Simulation summary

Ti₂Ba₂O₅ (P4/mmm), neutral barium-on-titanium antisite (Ba(Ti)), 36-atom cell, from the pure elements; SCAN+rVV10 (remark: doubtful: it includes the strain energy of another functional's geometry); E_form 2.12 eV
SrGeP₂O₈ (C2/m), substitutional gallium impurity at the germanium site (Ga(Ge)), 1 in 4; r2SCAN meta-GGA; a-axis lattice constant 7.898 Å; b-axis lattice constant 5.113 Å; lattice constant c 7.351 Å; average nearest-neighbor distance at the 6-coordinate dopant site 1.948 Å; volumetric strain based on volume per atom 1.105 %
Cu₅Ag (010) surface (Cmmm), 16.4 Å film; HISS (remark: doubtful); D(E) averaged from about 0.2 eV below to about 0.2 eV above EF 0.304 states/eV per atom
Mo₆Nb (10-11) surface (R-3m), 7.6 Å film; GGA-PBEsol; D(E) averaged from about 0.2 eV below to about 0.2 eV above EF 0.953 states/eV per atom
ordered Ga₀.₇₅Al₀.₂₅As₀.₅Sb₀.₅ (010) surface (Cm), 4.2 Å film; r2SCAN meta-GGA; surface energy 0.47 J/m²
ZnInLaTe₃ (P2₁/m); vdW-DF2; harmonic mean of the directional hole effective masses 0.528 m₀
Fe3Pt2Pd (P2/m), (001) surface, 13.0 Å film; GGA-PBEsol; D(E) averaged from about 0.2 eV below to about 0.2 eV above EF 0.835 states/eV per atom; spin polarization P close to the Fermi level -53.61 %; largest atomic spin magnetic moment 2.993 μ_B
ordered Ta₀.₅Nb₁.₅C (Pmn2₁); HSE06 hybrid DFT; D(E) averaged from about 0.4 eV below to about 0.4 eV above EF 0.204 states/eV per atom
Ti4Mo2Si5 (C2/c); SOGGA11; D(E) averaged from about 0.4 eV below to about 0.4 eV above EF 0.516 states/eV per atom
AlNi₅Pt₆ (100) surface (C2/m), 6.5 Å film; HSE12 (remark: doubtful: it includes the strain energy of another functional's geometry); surface energy 1.46 J/m²
HfRuPdGa (I-4m2), (100) surface, 10.5 Å film; r2SCAN meta-GGA; surface energy 2.07 J/m²
TiWSi₂C₄ (11-20) surface (P3m1), 6.3 Å film; r2SCAN meta-GGA; computed lowest direct bandgap 0.268 eV
Pb4SeTeS2 (Cmmm); SevenNet-0 (machine-learned potential) (remark: doubtful: the cell and its end members may not have kept one structure); mixing energy relative to Pb₄SeTe₃ and Pb₄SeS₃ in the Cmmm structure 34.24 meV/atom
SnGe₁₁ (P1); SCAN; D(E) averaged from about 0.4 eV below to about 0.4 eV above EF 0.035 states/eV per atom
Mg4Cd3Hg3S2Se8 (Pm); HSE06 hybrid DFT; computed electronic band gap 1.38 eV
Y4SnTe4 (C2/m), (010) surface, 6.4 Å film; GGA-PBEsol; electron work function 3.95 eV
Mg5La6Ag (Cmmm); PET-OMAD-S (machine-learned potential) (remark: doubtful: it relaxed to a cell whose proportions differ from the given one's by over 8%); lowest optical phonon frequency at Γ (imaginary shown as negative) -38.82 cm-1
Ti₂CSb (10-10) surface (P6₃/mmc), 5.6 Å film; r2SCAN meta-GGA; surface energy 2.20 J/m²
MgBaS₂ (100) surface (Pmmn), 12.5 Å film; HISS; computed lowest direct bandgap 3.965 eV
In₅Ge (100) surface (Cmmm), 10.6 Å film; HSE06 hybrid DFT; D(E) averaged from about 0.2 eV below to about 0.2 eV above EF 0.284 states/eV per atom
NaCl-type hafnium carbide, substitutional nickel impurity at the hafnium site (Ni(Hf)), 1 in 16; MS-PBEl (remark: doubtful: it includes the strain energy of another functional's geometry); substitutional energy 5.76 eV
monoclinic sodium nickel oxide (100) surface, 7.5 Å film; GGA-PBEsol; net magnetization 0.25 Bohr magnetons per atom
Co₃Ru₂ (100) surface (C2/m), 7.2 Å film; HSE06 hybrid DFT; net magnetization 1.95 Bohr magnetons per atom
In₂Pt₂Sr (110) surface (C2/m), 12.1 Å film; HSE06 hybrid DFT (remark: doubtful: it includes the strain energy of another functional's geometry); surface energy 0.93 J/m²